First-principles data

trigonal Hf2ON in P-3m1, No. 164, element: N, hole: whole by r2SCAN, with a whole hole => first inflection of the N K edge with a whole hole 397.7 eV, first peak of the N K edge with a whole hole 401.69 eV, cross-section at the first peak of the N K edge with a whole hole 1.821 Mb, tallest peak of the N K edge with a whole hole 401.7 eV
orthorhombic Zn3WN4 in Pmn21, No. 31, element: N, hole: whole by r2SCAN, with a whole hole => first inflection of the N K edge with a whole hole 398.0 eV, first peak of the N K edge with a whole hole 398.5 eV, cross-section at the first peak of the N K edge with a whole hole 1.391 Mb, tallest peak of the N K edge with a whole hole 400.2 eV
413 MAX phase AlTi4N3, element: N, hole: whole by r2SCAN, with a whole hole => first inflection of the N K edge with a whole hole 397.8 eV, first peak of the N K edge with a whole hole 398.6 eV, cross-section at the first peak of the N K edge with a whole hole 1.627 Mb, tallest peak of the N K edge with a whole hole 398.6 eV